{"formula": "N-on-O substitutional defect near the amorphous Al2O3/amorphous InGaZnO4 heterointerface", "case": "z = 1.4 Å into a-Al2O3 (z = 0 at interface 2), bonding neighbors: 3 Al", "xc": "HSE06", "remark": "one site in one model; includes a wider rearrangement of the stack; not converged with the cell's size; an unsure charge correction; this method missed its lab check; includes rebonding", "vertical charge transition level above the VBM of amorphous InGaZnO4 (charge +5 → +4) [eV]": 3.02, "Franck-Condon relaxation energy in charge state +4 after the vertical transition from +5 [eV]": 1.68, "configuration-coordinate difference ΔQ between the +5 and +4 charge states [amu^½ Å]": 5.0}